First-principles data

formula; system; functional; remark; formation energy with the Fermi level at midgap [eV]
olivine-type SnMg2S4; point defect Sn_{i}, in the growth that favours it most; r2SCAN with HSE06 band edges; further charges may be stable; 2.46
β-iron disilicide; point defect Sb_{Si}, site 16g at 0.13 0.23 0.45, in the growth that favours it most; r2SCAN with HSE06 band edges; further charges may be stable; 2.39